Simulation summary

Crystal; Symmetry; Theory; Remark; Hole effective mass (harmonic mean over directions) [m₀]
rhombohedral KB₂TaO₆; R-3; TASK; doubtful; 4.047